DFT results

| formula | space group | case | functional | remark | result |
|---|---|---|---|---|---|
| Ru2Al3 | I4/mmm | r2SCAN structure | r2SCAN+SOC | - | ballistic conductance per area (across the (001) plane) 0.271 ×10¹⁵ S/m²; ballistic conductance per area (across the (100) plane) 0.486 ×10¹⁵ S/m²; ballistic conductance per area (across the (110) plane) 0.507 ×10¹⁵ S/m²; ballistic conductance per area (across the (101) plane) 0.479 ×10¹⁵ S/m²; ballistic conductance per area (across the (111) plane) 0.504 ×10¹⁵ S/m² |
| TiSi | Pnma | antisite disorder, long-range order parameter 0.50, where 1 is ordered and 0 random | r2SCAN on PBEsol geometries | run without spin, though such a defect may be magnetic; the lattice partly rebuilt itself on relaxing; a cell changed shape, which a film might not allow | rough share of the projected density of states at the Fermi level (on Ti) 93 %; rough share of the projected density of states at the Fermi level (on Si) 7 % |
| bare (0001) face of ruthenium | - | 1-hexyne adsorbed, 1.01 nm² cell, gas at 10 Pa | transition-state theory on optB88-vdW//r2SCAN+rVV10 | not checked against measurements | log10 of the equilibrium fractional coverage by the intact molecule, ignoring reactions (250 °C) 0.0 |
| D022 Al3V | I4/mmm | D022 structure | r2SCAN + Boltzmann transport | this method missed its lab check | phonon-limited resistivity at 673 K (along a) 66.5 μΩ cm; phonon-limited resistivity at 673 K (along c) 42.0 μΩ cm; phonon-limited resistivity at 673 K (averaged over directions) 55.7 μΩ cm |
| gas-phase ligand exchange Ta((CH3)3CN)(N(CH3)2)3 + Si2H6 → TaH((CH3)3CN)(N(CH3)2)2 + CH3N(CH3)SiH2SiH3 | - | - | r2SCAN-D4//ωB97X-D3(BJ) | not checked against measurements | reaction enthalpy at 298 K 55.3 kJ/mol |
| amorphous In-Ga-Zn oxide (In:Ga:Zn = 1:2:1) | - | O atom (bonded to 2 Ga and 1 Zn at 1.84 to 1.98 Å), defect-free, quenched sample 3 | LAK on r2SCAN geometries | such values missed their lab check; a learned potential made the glass | quadrupole coupling C_Q of ¹⁷O 4.78 MHz |
| NH2/NH-terminated β-Si3N4(0001) (6.0 NH2/nm², 6.0 NH/nm²) | - | etch step (*N)2SiF2 + MeOH(g) → (*N)SiF2(OCH3) + *NH (MeOH breaking the Si-N back bond; once the site has reacted with 1 HF; the site also has a dative bond to *NH2), 1.50 nm² cell | HSE06-D3(BJ)//r2SCAN+rVV10 | r2SCAN+rVV10 missed its lab check on barriers; other bonds change too | reverse barrier 2.38 eV |
| HCOOH on amorphous SiO2 with 4.1 Si-CH3 groups/nm² | - | coverage 0.69 per nm², intact | ωB97M-V//r2SCAN+rVV10 | not checked against measurements; one small patch, and a learned potential made the glass; at best metastable, as a reacted form is lower in r2SCAN+rVV10 | adsorption energy (negative if bound) -0.56 eV |
| γ-ZrH | - | - | PBEsol + Boltzmann transport with electron-phonon scattering | the same calculation in r2SCAN missed its lab check on Hall coefficients for a constant mean free path; so anisotropic that a polycrystal's value can lie far from the mean | ordinary weak-field Hall coefficient at 295 K (negative if electron-like) (field along a) -0.091 ×10⁻¹⁰ m³/C; ordinary weak-field Hall coefficient at 295 K (negative if electron-like) (field along c) 2.13 ×10⁻¹⁰ m³/C; ordinary weak-field Hall coefficient at 295 K (negative if electron-like) (averaged over directions) 0.650 ×10⁻¹⁰ m³/C; phonon-limited Hall mobility at 295 K (from the means over directions) 2.6 cm²/(V s) |
| H-covered Si(001)-2×1 | - | reaction SiHCl3(g) + H* → SiHCl2* + HCl(g) (exchange with a surface group; the two bonds swap partners) at a surface Si atom, 2.36 nm² cell | ωB97M-V//r2SCAN+rVV10 with a CCSD(T) cluster correction | not checked against measurements | adsorption energy before reaction (negative if bound) -0.37 eV; reaction energy (from the separated reactants to the separated products) 0.50 eV; reaction energy (from the separated reactants to the adsorbed products, before desorption) 0.34 eV; desorption energy of the gaseous product 0.16 eV |
| melt-quenched amorphous InGaZnO4 (quench rate 270 K/ps) | - | O atom (bonded to 1 In, 1 Ga and 1 Zn; 2.72 Å from the defect) at interstitial H (charge -1; as a hydroxyl; nearest metals Zn at 2.3 Å, In at 2.5 Å, In at 2.6 Å, In at 2.7 Å and In at 2.9 Å) | LAK on r2SCAN geometries | such values missed their lab check; a learned potential made the glass; metals trap two of the electrons, and in HSE06 such forms are almost never as stable as charge +1 | quadrupole coupling C_Q of ¹⁷O 3.95 MHz |
| layered hexagonal (held flat) AlN with Lu on 16.7% of the cation sites | - | stress-free, one quasi-random Al40Lu8N48 cell | LDA | not checked against measurements | lattice constant a 3.368 Å; lattice constant c 4.259 Å |
| AlAs | - | Ru at the Al position, charge +1 | r²SCAN | - | displacement of Ru from the lattice site 0.01 Å |
| 3C-SiC | F-43m | interstitial N, 3C polytype, charge +2, spin 1/2, about C2v symmetry, nucleus: C with 4 Si at 1.84 to 1.90 Å, 3.66 Å from the atom with the most spin, mean of 4 alike | r2SCAN on HSE06 geometries | - | net spin on the atom (in its Voronoi cell) 0.024 electrons |
| 1H-MoTe2 monolayer, free-standing, with one top-side Te point vacancy and one Mn atom | - | where it lands from above | r2SCAN+rVV10 | - | Bader charge of Mn 0.49 e; Hirshfeld moment of Mn 4.11 μB; net spin moment 3 μB; shortest Mn-Mo distance 2.66 Å |
| Ge (Fd-3m) with P on 3.12% of the Ge sites (1.4×10²¹ cm⁻³) | - | periodic array of neutral dopants, at the undoped r2SCAN lattice, no spin-orbit coupling, conduction band edge taken at L | HSE06 on r2SCAN geometries | this method missed its lab check; the band edge that is followed isn't the host's outermost in this method | theoretical change in the band gap (undoped host with as many electrons in jellium) -0.025 eV |